Task: estimate the r2SCAN result for orthorhombic CaZn2AlSi [Imm2].
Answer: absorptive part of the interband relative permittivity at 0.5 eV 23, absorptive part of the interband relative permittivity at 0.75 eV 18, absorptive part of the interband relative permittivity at 1 eV 8.9, absorptive part of the interband relative permittivity at 1.25 eV 14, absorptive part of the interband relative permittivity at 1.5 eV 12 and absorptive part of the interband relative permittivity at 2 eV 19